Computed values

Task: estimate the HSE06 hybrid DFT result for a two-dimensional structure of Sc3SbTe6.
Answer: calculated band-gap energy 1.45 eV

Task: estimate the GGA-PBEsol result for HfZrTi4N6 (space group P3m1).
Answer: calculated band-gap energy 0.00 eV

Task: estimate the GGA-PBEsol result for TaReS3Se (space group P3m1).
Answer: calculated band-gap energy 0.00 eV

Q: What does PBE+D3(BJ) give for Cs2CuSbF6 (space group P4/mmm) (remark: doubtful: the gap is so narrow that the bands may be crossed or inverted)?
A: The calculated band-gap energy is 0.02 eV.